First-principles data

An O atom (bonded to 3 In at 2.03 to 2.11 Å) in amorphous In2O3 (defect-free, quenched sample 2) was studied in r2SCAN with semicore states (remark: such values missed their lab check; a learned potential made the glass), where its ¹⁷O C_Q equals 3.61 MHz.
Within HSE06 on r2SCAN+rVV10 geometries, wurtzite GaN doped with 16.7% B on the cation sites ((0001) film, equibiaxial strain -2%, one SQS realization, cell contents Ga40B8N48) (remark: this method missed its lab check) is found to have a calculated electronic band gap (counting any defect levels) of 3.7 eV.
the dipolar dissociation (DD) channel e⁻ + FeH2 → H⁻ + [FeH]⁺ + e⁻ (gas phase) was studied in B2GP-PLYP-D3(BJ)//ωB97X-D3(BJ) (remark: not checked against measurements), where its thermochemical reaction threshold ΔE(0 K) equals 9.76 eV.
Within r²SCAN, an O atom (bonded to 1 In, 1 Ga and 1 Zn; to 2 In, 1 Ga and 1 Zn without the defect; 2.84 Å from the defect) at an O vacancy (charge 0; the missing O was bonded to 3 In and 1 Zn; nearest metals Zn at 1.7 Å, In at 1.8 Å, In at 2.2 Å, In at 2.6 Å and Zn at 3.5 Å) in amorphous In-Ga-Zn oxide (In:Ga:Zn = 2:1:1) (remark: such values missed their lab check; a learned potential made the glass) is found to have a ¹⁷O C_Q of 4.66 MHz and an asymmetry parameter η of the electric field gradient tensor of 0.53.
Within rev-vdW-DF2, CH adsorbed on CH-covered Ru(0001) (initial coverage 9.8 per nm²) (slab area 1.02 × 10⁻¹⁴ cm² per cell) is found to have a Bader charge on the adsorbate (net) of -0.43 e, a work-function difference between the surface with and without the adsorbate of -0.08 eV and a highest-frequency harmonic mode of the adsorbate of 2987 1/cm.
Within PBEsol (partly with r2SCAN force constants) + T-matrix and Boltzmann transport, a Mn-on-Si substitution in β-Si3N4 (q = -2, S = 5/2, n_def = 1×10²⁰ cm⁻³, without phonon–carrier scattering, orientational average) (remark: the same calculation in r2SCAN missed its lab check on dopants that give free carriers; the defect's scattering is probably a little low; leaves out scattering by the defect's spin or reorientation; may not be converged in the phonon mesh; this method makes the pure crystal's conductivity far too high; a defect's relative effect may be much too large) is found to have a suppression of the phonon thermal conductivity at room temperature of 62 %.
Within r2SCAN with HSE06 band edges, interstitial Li in anatase TiO2 (I41/amd) (in the growth that favours it most, with chemical potentials relative to the elements of -1.76 eV for Li) (remark: a lower state may be missing; not checked against measurements) is found to have an E_f(q = +1, EF = E_VBM) of -3.49 eV and a midgap formation energy of -1.67 eV.
a single Cu adatom on two layers of pseudomorphic Pd on Mo(110) was studied in PBEsol (remark: the same calculation in r2SCAN+rVV10 missed its lab check on metal adatoms; the adatom is partly embedded, or the surface buckles under it; probably depends on the cell's size; the added element's arrangement is assumed), where its energy change on adsorbing an isolated atom on the surface (negative if bound) equals -3.592 eV.
Within scalar-relativistic r2SCAN, the neon–zirconium neutral-atom pair in isolation (lowest state identified, atoms colliding head-on, vs. initial relative kinetic energy) (remark: not checked against measurements) is found to have a distance of closest approach at 300 eV of 0.681 angstrom, a distance of closest approach at 1000 eV of 0.4674 angstrom and a distance of closest approach at 3000 eV of 0.3052 angstrom.
Within rev-vdW-DF2//r2SCAN+rVV10, an inhibitor layer of ethanol (bound by EtOH → C2H5O* + ½ H2) on clean TiN(100) (1.78 nm² of surface per supercell) (remark: r2SCAN+rVV10 missed its lab check on layers' densities and losses; its electronic state is in doubt) is found to have an incremental reaction energy per molecule from 6.7 to 7.3 molecules per nm² of 0.00 eV.
Within HSE06, a N-on-O substitution in m-HfO2 (3-coordinate O site, mean O–Hf bond length 2.08 Å, spin-only moments 1 μB (charge +4) and 0 μB (charge +3), charge +3 in a higher-lying local minimum) (remark: it has rearranged away from the named sites; one charge is never the lowest (negative U); the host also self-traps holes; such energies were too low in their lab check) is found to have a vertical photoionization energy for hole emission from charge state +4 of 3.44 eV.
Within r2SCAN + spin-orbit coupling, TiOsSi (Ima2, orthorhombic) (relaxed using the r2SCAN functional, c the shortest axis and b the longest) is found to have a vF (Fermi-surface average) of 2.84 ×10⁵ m/s.
A Cl atom (bonded to Ir of the surface; accepting an H bond from O) of reacted SiHCl3 (split into Cl2Si (on Ir and O), H (on O) and Cl (on Ir)) on Ir(111)-(2×2) with 0.25 ML of O in fcc sites (adsorption density 0.98 nm⁻²) was studied in PBEsol ΔSCF on r2SCAN+rVV10 geometries (remark: its lab check passed, but had no case like this; other products may be lower), where its Cl 2p3/2 core-level binding energy (CLBE, Fermi-level reference, aligned to one measured peak) equals 197.49 eV.
Within scalar-relativistic CCSD(T), the krypton–indium neutral-atom pair in isolation (lowest state identified, atoms colliding head-on, vs. initial relative kinetic energy) (remark: not checked against measurements) is found to have a distance of closest approach at 1 eV of 2.532 angstrom, a distance of closest approach at 3 eV of 2.194 angstrom, a distance of closest approach at 10 eV of 1.829 angstrom, a distance of closest approach at 30 eV of 1.511 angstrom, a distance of closest approach at 100 eV of 1.182 angstrom and a distance of closest approach at 300 eV of 0.924 angstrom.
Within transition-state theory on rev-vdW-DF2//r2SCAN+rVV10, the etch step *PtCl3 + *Cl → PtCl4(g) (the Pt is an adatom, and takes Cl from the terrace) on Pt(111) with 3.7 Cl per nm² on its terrace (1.07 nm² cell) (remark: not checked against measurements; a higher saddle may lie on the way; its electronic state is in doubt; the products lie above the transition state) is found to have a base-10 logarithm of the rate constant over the barrier, in s⁻¹, at 25 °C of 5.5, a base-10 logarithm of the rate constant over the barrier, in s⁻¹, at 250 °C of 8.6 and a base-10 logarithm of the rate constant over the barrier, in s⁻¹, at 600 °C of 10.2.
HfCl4 adsorbed on Si0.5Ge0.5(100)-(2×1), with one H on each dimer atom (1.22 nm² cell) was studied in transition-state theory on HSE06-D3(BJ)//r2SCAN+rVV10 (remark: not checked against measurements; one random arrangement of the alloy), where its Arrhenius activation energy for molecular desorption (250 °C) equals 0.64 eV, its decadic logarithm of the molecular desorption rate constant in s⁻¹ at 150 °C equals 8.6, its decadic logarithm of the molecular desorption rate constant in s⁻¹ at 250 °C equals 10.1, its decadic logarithm of the molecular desorption rate constant in s⁻¹ at 350 °C equals 11.1 and its decadic logarithm of the molecular desorption rate constant in s⁻¹ at 450 °C equals 11.8.
Within r²SCAN, an O atom (bonded to 1 In and 2 Zn; 3.68 Å from the defect) at interstitial H (charge -1; as a hydroxyl; nearest metals Zn at 2.2 Å, Ga at 2.2 Å, Ga at 2.6 Å, Zn at 2.8 Å and In at 3.1 Å) in am-InGaZnO4 (remark: such values missed their lab check; a learned potential made the glass; metals trap two of the electrons, and in HSE06 such forms are almost never as stable as charge +1; includes a lasting rearrangement of the glass) is found to have a ¹⁷O C_Q of 6.03 MHz and an asymmetry parameter η of the electric field gradient tensor of 0.57.
The reaction O-H* + Hf(MeCp)2Me2 → O-Hf(MeCp)Me2* + MeCpH (Hf(MeCp)2Me2 = dimethylbis(methylcyclopentadienyl)hafnium) on methylated amorphous SiO2 with 2.8 Si-CH3/nm² and 1.4 OH/nm² (model of SiOCH) (A = 1.45 nm², P = 10 Pa) was studied in transition-state theory on r2SCAN+rVV10 (remark: this method missed its lab check on sticking probabilities; one patch of a glass that a learned potential made; the slab may have a lower form; with estimated vibrations), where its log10(r_net / s⁻¹) per site at 150 °C, competing reactions neglected equals -8.5, its log10(r_net / s⁻¹) per site at 250 °C, competing reactions neglected equals -7.4, its log10(r_net / s⁻¹) per site at 350 °C, competing reactions neglected equals -6.6 and its log10(r_net / s⁻¹) per site at 450 °C, competing reactions neglected equals -6.0.
t-phase HfO2 (space group P42/nmc) with 3.12 cation% Al and 3.12 cation% Nb (fully relaxed Hf30AlNbO64 supercell, one special quasi-random structure) was studied in r2SCAN+rVV10 (remark: this method missed its lab check; the tetragonal cell is distorted, and is tetragonal only on average; the cell is held, and may deform if free; functionals disagree widely), where its mean static k value at fixed strain equals 48.2, its smallest principal component of the clamped static dielectric tensor equals 17.4, its intermediate principal value of the clamped static dielectric tensor equals 60.4 and its largest principal low-frequency dielectric constant, clamped (fixed strain) equals 66.7.
Within r2SCAN+rVV10, HNEtMe adsorbed on amorphous Al2O3 with 7.2 OH per nm² (coverage 0.90 per nm², intact) (remark: one small patch, and a learned potential made the glass; the surface is metastable, as it has a lower form) is found to have a shortest bond length between an N atom of the adsorbate and an Al atom of the surface of 2.04 angstrom, a largest change in C-N bond length on adsorption of 0.039 angstrom and a largest change in C-H bond length on adsorption of -0.015 angstrom.
Within PBEsol on r2SCAN geometries, Ti diffusing by the vacancy mechanism in Ta2N (P-31m, trigonal) (substitutional on the Ta site, paired with V_Ta) (remark: not checked against measurements; activation energies built on it missed their lab check) is found to have a migration energy in the (001) plane of 3.56 eV, an upper limit on the migration energy for diffusion in all three dimensions of 4.14 eV and a highest transition-state energy among the impurity hops, referenced to the ground-state impurity–vacancy complex of 3.56 eV.
the CH2CCHCH + O → CHCHCCH + OH reaction with all species adsorbed on Rh(111) was studied in harmonic transition-state theory on rev-vdW-DF2 (remark: this method missed its lab check on barriers), where its log10 of the forward rate constant in site⁻¹ s⁻¹ at 200 °C and unit coverages equals -0.8, its log10 of the forward rate constant in site⁻¹ s⁻¹ at 300 °C and unit coverages equals 1.7, its log10 of the forward rate constant in site⁻¹ s⁻¹ at 400 °C and unit coverages equals 3.4 and its lg(k_rev/s⁻¹) at 300 °C, site-normalised, unit coverages equals 3.2.
Cu3Au-type ZrIr3 was studied in PBEsol + Boltzmann transport with electron-phonon scattering (remark: the same calculation in r2SCAN missed its lab check), where its resistivity due to electron-phonon scattering at 295 K equals 9.81 μΩ cm and its phonon-limited electron mean free path at 295 K, calculated as ρλ divided by the phonon-limited resistivity equals 7.98 nm.
An In atom (bonded to 6 O; 3.94 Å from the defect) at interstitial H (charge +1; as a hydroxyl; nearest metals In at 2.4 Å, In at 2.8 Å, Zn at 2.8 Å, In at 2.8 Å and In at 2.9 Å) in a-InGaZnO (In:Ga:Zn = 3:1:1) was studied in HSE06 on r2SCAN geometries (remark: such values missed their lab check, which had only other elements; a learned potential made the glass), where its indium-115 quadrupolar coupling C_Q equals -180 MHz.